r²SCAN+U run on yttrium manganese chromium oxide Y4MnCr3O14 (space group R-3m) finished: largest site-resolved magnetic moment = 2.76 Bohr magnetons, magnetic polarization J = 0.43 T, FM stabilisation energy against the most favourable competing order = 15 meV per magnetic atom
DFT-PBE run on nickel hafnium tantalum oxide Ni2Hf3Ta2O13 (space group Pmm2) finished: total magnetic moment per atom = 0.00 Bohr magnetons per atom
DFT (r2SCAN) run on Er3Au (space group Pnma) (remark: 4f moments left out) finished: total magnetic moment per atom = 0.00 Bohr magnetons per atom
DFT (r2SCAN) run on ZrTa3O6 (space group R-3) finished: computed band gap = 1.30 eV
DFT (r2SCAN) run on rubidium cadmium phosphide RbCd2P3 (space group Imm2) finished: E_f = -0.18 eV per atom
r²SCAN+rVV10 run on ThTl2Po3 (space group C2/m) finished: E_f = -0.70 eV per atom
DFT (r2SCAN) run on cubic cesium silver indium chloride finished: volumetric mass density = 4.00 g/cm^3, energy relative to competing phases = -17 meV/atom, atomization energy per atom = 3.13 eV per atom
DFT (r2SCAN) run on manganese chromium sulfide MnCrS2 (space group R3m) finished: volumetric mass density = 3.42 g/cm^3, atomization energy per atom = 4.05 eV per atom, DOS at the Fermi level = 0.453 per eV per atom